Computed values

| compound | symmetry | functional | result |
|---|---|---|---|
| zeta-V₂O₅ | No. 12 | r2SCAN | mean Bader basin volume (V) 6.7 Å³; mean Bader basin volume (O) 14.3 Å³ |
| C₁₂H₁₁NO₃ | No. 2 | r²SCAN+rVV10 | mean Bader basin volume (C) 9.2 Å³; mean Bader basin volume (H) 5.7 Å³; mean Bader basin volume (O) 16.9 Å³; mean Bader basin volume (N) 10.9 Å³ |
| C₁₈H₆Br₂N₂O₂ | No. 14 | r²SCAN+rVV10 | mean Bader basin volume (C) 9.4 Å³; mean Bader basin volume (H) 6.1 Å³; mean Bader basin volume (O) 18.6 Å³; mean Bader basin volume (N) 16.9 Å³; mean Bader basin volume (Br) 34.1 Å³ |
| LaPd2Sb2 | P4/nmm | r2SCAN | mean Bader basin volume (La) 23.6 Å³; mean Bader basin volume (Pd) 21.1 Å³; mean Bader basin volume (Sb) 24.5 Å³ |
| Ga₄Cu₄Hf₃ | No. 71 | r2SCAN | mean Bader basin volume (Hf) 14.9 Å³; mean Bader basin volume (Cu) 14.1 Å³; mean Bader basin volume (Ga) 17.1 Å³ |
| CaCuAuGa2 | I-4m2 | r2SCAN | mean Bader basin volume (Ca) 14.3 Å³; mean Bader basin volume (Cu) 17.0 Å³; mean Bader basin volume (Au) 25.6 Å³; mean Bader basin volume (Ga) 19.0 Å³ |
| Fr2LiEuAt6 | Fm-3m | r²SCAN+rVV10 | mean Bader basin volume (Fr) 48.6 Å³; mean Bader basin volume (Li) 4.1 Å³; mean Bader basin volume (Eu) 20.3 Å³; mean Bader basin volume (At) 57.7 Å³ |
| Ba4SI4 | C2/m | r²SCAN+rVV10 | mean Bader basin volume (Ba) 30.4 Å³; mean Bader basin volume (S) 37.7 Å³; mean Bader basin volume (I) 53.4 Å³ |
| Mo₂NdTlO₈ | No. 126 | r2SCAN | mean Bader basin volume (Tl) 29.4 Å³; mean Bader basin volume (Nd) 16.1 Å³; mean Bader basin volume (Mo) 10.6 Å³; mean Bader basin volume (O) 15.4 Å³ |
| Al₁₂Au₇Ca₂ | No. 147 | r2SCAN | mean Bader basin volume (Ca) 13.9 Å³; mean Bader basin volume (Au) 36.0 Å³; mean Bader basin volume (Al) 8.9 Å³ |
| CsBBr₃ | No. 58 | r²SCAN+rVV10 | mean Bader basin volume (Cs) 36.6 Å³; mean Bader basin volume (B) 5.7 Å³; mean Bader basin volume (Br) 36.2 Å³ |
| SrNaI₃ | No. 174 | r²SCAN+rVV10 | mean Bader basin volume (Na) 11.0 Å³; mean Bader basin volume (Sr) 21.2 Å³; mean Bader basin volume (I) 56.4 Å³ |
| AuPd₂Ti₂ | No. 63 | r2SCAN | mean Bader basin volume (Ti) 9.9 Å³; mean Bader basin volume (Pd) 18.2 Å³; mean Bader basin volume (Au) 23.2 Å³ |
| BiNiCrO5 | P-1 | r²SCAN+U | mean Bader basin volume (Bi) 19.6 Å³; mean Bader basin volume (Ni) 8.9 Å³; mean Bader basin volume (Cr) 7.7 Å³; mean Bader basin volume (O) 13.6 Å³ |
| Pd₅Sr₆O₁₅ | No. 5 | r2SCAN | mean Bader basin volume (Sr) 16.7 Å³; mean Bader basin volume (Pd) 12.1 Å³; mean Bader basin volume (O) 13.3 Å³ |
| MnVHf | No. 38 | r2SCAN | mean Bader basin volume (Hf) 15.8 Å³; mean Bader basin volume (V) 14.9 Å³; mean Bader basin volume (Mn) 16.8 Å³ |
| NiPrC₂ | No. 38 | r2SCAN | mean Bader basin volume (Pr) 18.7 Å³; mean Bader basin volume (Ni) 13.2 Å³; mean Bader basin volume (C) 11.1 Å³ |
| In₅AuPd₆ | No. 71 | r2SCAN | mean Bader basin volume (Pd) 17.9 Å³; mean Bader basin volume (Au) 19.8 Å³; mean Bader basin volume (In) 15.8 Å³ |
| ordered Zr₂Te₂.₅Se₀.₅ | No. 12 | r²SCAN+rVV10 | mean Bader basin volume (Zr) 15.3 Å³; mean Bader basin volume (Te) 37.0 Å³; mean Bader basin volume (Se) 25.6 Å³ |
| VInCuO₅ | No. 14 | r²SCAN+U | mean Bader basin volume (Cu) 9.3 Å³; mean Bader basin volume (In) 11.9 Å³; mean Bader basin volume (V) 7.5 Å³; mean Bader basin volume (O) 14.1 Å³ |
| MnPdO6 | P1 | r²SCAN+rVV10 | mean Bader basin volume (Mn) 6.2 Å³; mean Bader basin volume (Pd) 10.7 Å³; mean Bader basin volume (O) 12.5 Å³ |
| IrRhCa₄ | No. 15 | r2SCAN | mean Bader basin volume (Ca) 16.8 Å³; mean Bader basin volume (Rh) 37.6 Å³; mean Bader basin volume (Ir) 51.4 Å³ |
| KPbSnCl5 | C2/c | r²SCAN+rVV10 | mean Bader basin volume (K) 22.1 Å³; mean Bader basin volume (Pb) 24.5 Å³; mean Bader basin volume (Sn) 24.0 Å³; mean Bader basin volume (Cl) 34.1 Å³ |
| CaPd2Zn9 | I41/amd | r2SCAN | mean Bader basin volume (Ca) 14.5 Å³; mean Bader basin volume (Pd) 19.3 Å³; mean Bader basin volume (Zn) 15.2 Å³ |
| Au₂LaCa₃ | No. 26 | r2SCAN | mean Bader basin volume (Ca) 17.4 Å³; mean Bader basin volume (La) 32.8 Å³; mean Bader basin volume (Au) 48.2 Å³ |
| MoTi₄Sr₅O₁₅ | No. 65 | r²SCAN+U | mean Bader basin volume (Sr) 15.7 Å³; mean Bader basin volume (Ti) 6.6 Å³; mean Bader basin volume (Mo) 9.8 Å³; mean Bader basin volume (O) 12.6 Å³ |
| CoLa₂ | No. 12 | r²SCAN+rVV10 | mean Bader basin volume (La) 31.0 Å³; mean Bader basin volume (Co) 21.1 Å³ |
| Rh₆MoV | No. 123 | r2SCAN | mean Bader basin volume (V) 9.3 Å³; mean Bader basin volume (Mo) 12.4 Å³; mean Bader basin volume (Rh) 14.7 Å³ |
| Ti(SO₄)₂·2H₂O | No. 14 | r²SCAN+rVV10 | mean Bader basin volume (Ti) 6.8 Å³; mean Bader basin volume (H) 1.4 Å³; mean Bader basin volume (S) 3.5 Å³; mean Bader basin volume (O) 15.6 Å³ |
| Zn₂Mg₅Ba | No. 71 | r2SCAN | mean Bader basin volume (Ba) 30.9 Å³; mean Bader basin volume (Mg) 14.1 Å³; mean Bader basin volume (Zn) 49.3 Å³ |
| C₉H₁₇CoN₆ | No. 2 | r²SCAN+rVV10 | mean Bader basin volume (Co) 7.8 Å³; mean Bader basin volume (C) 8.6 Å³; mean Bader basin volume (N) 16.4 Å³; mean Bader basin volume (H) 5.8 Å³ |
| CoSb2F12 | P-1 | r²SCAN+U+rVV10 | mean Bader basin volume (Co) 9.1 Å³; mean Bader basin volume (Sb) 8.3 Å³; mean Bader basin volume (F) 13.9 Å³ |